Calculated properties

Calculations on CuRh<sub>4</sub> [#87] with HSE06 yield a V/N of 13.2 Å^3/atom.

With AK13, we obtain for V2MoO8 [Cmm2] a computed electronic band gap of 1.35 eV.

With HSE06, we obtain for Bi<sub>2</sub>NbTaO<sub>10</sub> [#38] a computed electronic band gap of 3.10 eV.

Calculations on Ni<sub>2</sub>Sc<sub>2</sub>Si [#71] with LDA (remark: doubtful: it includes the strain energy of another functional's geometry) yield a heat of formation of -0.74 eV per atom.

With r2SCAN+rVV10, we obtain for VZnF<sub>6</sub> [#149] an electron spin polarization in an energy window around E<sub>F</sub> of 100 % and a highest spin moment of any atom of 0.874 μ_B.

Calculations on CdVAlO4 [Imma] with r2SCAN yield a heat of formation of -2.48 eV per atom.

With PBEsol, we obtain for K2GaBiO4 [P2/m] a bulk modulus B of 90 GPa.

With optB88-vdW, we obtain for HfCaNa<sub>2</sub>Te<sub>4</sub> [#10] (-0.8% (001) biaxial strain) a V/N of 30.3 Å^3/atom.

With HSE06, we obtain for LaLiS<sub>2</sub> [#164] a V/N of 23.8 Å^3/atom.

Calculations on SnNi<sub>4</sub>Gd [#65] with HSE12 (remark: doubtful) yield a V/N of 16.2 Å^3/atom.

Calculations on Ca2SnTe3 [Immm] with PET-OMAD-S (machine-learned potential) (remark: without LO-TO splitting) yield a highest phonon wavenumber at q = 0 (without LO–TO splitting) of 181 cm⁻¹.

With MACE-MPA-0 (machine-learned potential), we obtain for GaRhSr [#129] (-0.75% (001) biaxial strain) a strain energy of 0.724 meV/atom and an average in-plane stress (tensile positive) of -0.631 GPa.